First-principles data

zinc-blende GaAs in F4̄3m, #216, Ir_Ga, spin state with total moment 2 μB for defect charge 0 and 3 μB for defect charge -1 by DD-r2SCAN (remark: the spin is unsure; such values missed their lab check) → emission bandwidth at 0 K for electron capture by a center of charge 0 0.11 eV
monoclinic HfO₂, V_O–W_Hf pair, O sublattice position coordinated by 4 Hf atoms, mean separation 2.20 Å, total spin magnetization 1 μB (charge state +1), 2 μB (charge state 0) by DD-r2SCAN (remark: such values missed their lab check) → emission bandwidth at 0 K for electron capture by a center of charge +1 0.50 eV
diamond cubic Si in Fd3̄m, #227, Fᵢ–Sn_Si pair, total magnetic moment 1 μB for q = 0 and 0 μB for q = -1, metastable configuration at q = 0 by DD-r2SCAN (remark: one charge is never the lowest (negative U); such values missed their lab check) → emission bandwidth at 0 K for electron capture by a center of charge 0 0.16 eV
wurtzite AlN in P63mc, Pd on Al's site, net spin 1 μB at charge -2 and 0 μB at charge -3 by DD-r2SCAN (remark: such values missed their lab check) → emission bandwidth at 0 K for electron capture by a center of charge -2 0.41 eV
alpha-Al₂O₃ in R3̄c, #167, Pt_Al, spin state with total moment 2 μB for defect charge -1 and 1 μB for defect charge -2 by HSE06 (remark: one charge is never the lowest (negative U); such values missed their lab check) → free-to-bound emission linewidth at 0 K (hole capture in charge state -2) 0.59 eV
HfZrO4 in Pc, vacancy of O next to a vacancy of O, on the O site with 2 Hf + 1 Zr neighbours at a mean 2.11 Å and the O site with 2 Hf + 2 Zr neighbours at a mean 2.19 Å, net spin 0 μB at charge +2 and 1 μB at charge +1 by DD-r2SCAN (remark: a lower electronic state was found; such values missed their lab check) → emission bandwidth at 0 K for electron capture by a center of charge +2 0.49 eV
β-Si₃N₄ in P6₃/m, #176, Hᵢ–V_Si pair, spin state with total moment 1 μB for defect charge -2 and 0 μB for defect charge -3 by DD-r2SCAN (remark: one charge is never the lowest (negative U); such values missed their lab check) → emission bandwidth at 0 K for electron capture by a center of charge -2 0.65 eV, free-to-bound emission linewidth at 0 K (hole capture in charge state -3) 0.52 eV
rutile SnO2 in P42/mnm, Os on Sn's site, net spin 3 μB at charge +1 and 2 μB at charge 0 by DD-r2SCAN (remark: such values missed their lab check) → free-to-bound emission linewidth at 0 K (hole capture in charge state 0) 0.48 eV
zinc-blende SiC, Au_Si, spin state with total moment 2 μB for defect charge +1 and 3 μB for defect charge 0 by r2SCAN (remark: such values missed their lab check) → emission bandwidth at 0 K for electron capture by a center of charge +1 0.31 eV
C in Fd3̄m, #227, Hᵢ–As_C pair, total magnetic moment 1 μB for q = +1 and 0 μB for q = 0, metastable configuration at q = 0 by HISS (remark: the pair isn't bound at some charges; such values missed their lab check) → emission bandwidth at 0 K for electron capture by a center of charge +1 0.40 eV, free-to-bound emission linewidth at 0 K (hole capture in charge state 0) 0.31 eV